Computed values

When Na2CuSiO4 (space group P4_2/m) is calculated with a test of r²SCAN+U's magnetic order (no splitting calculated) (remark: not an altermagnet), the HSE06 mean altermagnetic band splitting is 0.000 eV. We ran a test of r²SCAN's magnetic order (no splitting calculated) on Li3YMn2Zr2N6 (space group P3m1) (remark: not an altermagnet) and found that its HSE06 mean altermagnetic band splitting is 0.000 eV.